DFT results

At the SCAN level, LaSn2TaO6 (Fm-3m, #225) shows an electron effective mass m* of 0.28 m_e.
At the PBEsol+DMFT level, FeCu3 (I4/mmm, #139) shows a calculated Eg of 0.0 eV.
At the MACE-MPA-0 (machine-learned potential) level, Sn7Si2C3 (Cm, #8) (remark: without LO-TO splitting) shows a highest optical phonon frequency at Γ of 485 1/cm.
According to SevenNet-0 (machine-learned potential), UNi4In (F-43m, #216) (+0.5% uniaxial strain along [110]) has an average volume per atom of 14 Å³ per atom.